| Formula | Space group | Case | Method | Remark | Defect formation energy [eV] |
|---|---|---|---|---|---|
| HfTiWGe6 | P2 | neutral Ti-on-W antisite, 36-atom cell, from the pure elements | SevenNet-l3i5 (machine-learned potential) | - | -1.44 |
| AuCuInSn3 | P3m1 | neutral Cu-site vacancy (VCu) (next to 2 In and 6 Sn), 36-site supercell, all Δμ = 0 relative to the elemental phases | r²SCAN | - | 0.16 |
| Nb12PtSn3 | Pmmm | neutral Nb-site vacancy (VNb) (site 1 of 5), 32-site supercell, all Δμ = 0 relative to the elemental phases | r2SCAN+SOC | - | 2.38 |
| MgSc14Hf | P4/mmm | neutral native Sc interstitial (Sc_i), 32-site supercell, all Δμ = 0 relative to the elemental phases | r²SCAN | - | 1.96 |
| Mo2Zn9Al3 | P-3m1 | neutral Mo-site vacancy (VMo), 42-site supercell, all Δμ = 0 relative to the elemental phases | PET-OMat-S (machine-learned potential) | - | 2.40 |
| La4PdAg3 | Pmm2 | neutral La vacancy (next to 6 Ag and 1 Pd), 32-atom cell, from the pure elements | optB88-vdW | doubtful: it includes the strain energy of another functional's geometry | 2.04 |
| Mg2In9Ga | P4/mmm | neutral In interstitial, 24-atom cell, from the pure elements | GGA-PBEsol | - | 0.43 |
| HfTiAl4 | F-43m | neutral Ti-site vacancy (VTi), 48-site supercell, all Δμ = 0 relative to the elemental phases | HSE | doubtful: it includes the strain energy of another functional's geometry | 2.94 |
| Ba3LaO4 | C2/m | neutral O-site vacancy (VO) (next to 5 Ba and 1 La), 32-site supercell, all Δμ = 0 relative to the elemental phases | GGA-PBEsol | - | 6.33 |
| β-Ag2HgI4 | - | neutral Ag-site vacancy (VAg) (site 1 of 2), 35-site supercell, all Δμ = 0 relative to the elemental phases | PET-OMat-S+D3(BJ) (machine-learned potential) | - | 0.47 |
| Mg4SnSiO8 | P3m1 | neutral native Sn interstitial (Sn_i), 42-site supercell, all Δμ = 0 relative to the elemental phases | HSE | - | 3.74 |
| Cd5S4Se | R-3m | neutral Se-on-Cd antisite (site 3 of 3), 30-atom cell, from the pure elements | r2SCAN+rVV10 | doubtful: it includes the strain energy of another functional's geometry | 2.40 |
| Zr4AsN2S | P-6m2 | neutral native N interstitial (N_i), 32-site supercell, all Δμ = 0 relative to the elemental phases | r²SCAN | - | 2.68 |
| K2Te5 | C2/m | neutral Cu at an interstitial site (Cu_i), 28-atom supercell, K-rich conditions | r²SCAN | - | 0.54 |
| TiV2Sb | P42/mmc | neutral vanadium-site vacancy (v_V), 32-site supercell, all Δμ = 0 relative to the elemental phases | r²SCAN | - | 1.74 |
| Sr2Au3Bi | Fmmm | neutral Bi vacancy, 36-atom cell, from the pure elements | GGA-PBEsol | - | 1.75 |
| Ca2Rh3P | R-3m | neutral P-site vacancy (VP), 24-site supercell, all Δμ = 0 relative to the elemental phases | SevenNet-0 (machine-learned potential) | - | 3.59 |
| Ga5PSb4 | I-4 | neutral Sb antisite on the P site (SbP), 40-site supercell, all Δμ = 0 relative to the elemental phases | PET-OMat-S (machine-learned potential) | - | 0.54 |
| MnFe5Pd3Ni3 | Cm | neutral Ni-site vacancy (VNi) (site 3 of 3), 36-site supercell, all Δμ = 0 relative to the elemental phases | r²SCAN | - | 1.86 |
| Mg6CdZnO8 | Cmmm | neutral O-site vacancy (VO) (next to 5 Mg and 1 Zn), 32-site supercell, all Δμ = 0 relative to the elemental phases | GGA-PBEsol | - | 6.00 |
| Zr3Ge2SiN8 | Imm2 | neutral N-site vacancy (VN) (next to 1 Ge and 3 Zr), 28-site supercell, all Δμ = 0 relative to the elemental phases | SevenNet-l3i5 (machine-learned potential) | - | 2.16 |
| MgCd6ZnSe8 | I-4m2 | neutral H interstitial, 32-atom cell, from the pure elements | r²SCAN | doubtful | 1.83 |
| Al2B5N7 | Cm | neutral B-site vacancy (VB) (site 1 of 3), 42-site supercell, all Δμ = 0 relative to the elemental phases | HSE | doubtful: it includes the strain energy of another functional's geometry | 7.72 |
| W3MoS2Te6 | Pmm2 | neutral S vacancy, 24-atom cell, from the pure elements | rev-vdW-DF2 | doubtful: it includes the strain energy of another functional's geometry | 3.73 |